| Crystal | Symmetry | System | Functional | Remark | Computed band gap [eV] | expt. |
|---|---|---|---|---|---|---|
| PtZrS2Se2 | - | 2D form, under an in-plane biaxial strain of -0.75% | GFN1-xTB (tight binding) | doubtful: the cells may differ in a second way, such as a distortion that only some of them made, so their differences needn't come from the stated change | 0.31 | - |
| t-zirconia | - | - | GW (G0W0@PBE) | - | 5.53 | band gap 5.8 eV (tetragonal) |
| ZrHfCN | #156 | uniaxial [1-100] strain of +2.4% | PW91 | - | 0.00 | - |
| AgLuPF | #160 | - | MS2 | - | 0.47 | - |
| PtHfS4 | #10 | (100)-plane biaxial strain: +0.75% | HSE06@PBE | - | 1.42 | - |
| AlGa4As4Sb | #44 | - | PBE0 | - | 1.42 | - |
| Hf2LaKO6 | #225 | pressurized to 6 GPa | HSE06@PBE | - | 5.00 | - |
| Sc2O3 | P-3m1 | - | HSE06 hybrid DFT | - | 5.15 | Sc2O3 (Ia-3): band gap 6.0 eV (approximate) |
| ordered Si2.5Ge0.5N4 | #6 | - | PBE0@PBE | - | 6.17 | - |
| MoCrO6 | - | 2D form | HSEsol | - | 2.45 | - |
| PbTiO3 | R3m | - | PBEsol0 | - | 3.99 | - |
| 6H-zinc selenide | #186 | - | HSE06@PBE | - | 2.14 | ZnSe (zincblende, F-43m): band gap 2.7 eV (298 K) |
| In2B3NAs4 | #160 | - | DFT (PBEsol) | - | 0.00 | - |
| V2AgLiCs4O8 | #8 | uniaxial [100] strain of -1.5% | AM05 | - | 3.17 | - |
| WSeTe | - | sheet | HSE06 hybrid DFT | - | 1.83 | - |
| Ti8Al2C3N3 | P-3m1 | on the lattice of Hf8Al2C3N3 | DFT-LDA | - | 0.00 | - |